Cs₂Pa₃UO₁₂ (space group R3̄m) / r²SCAN / total magnetic moment per atom: 0.05 μB/atom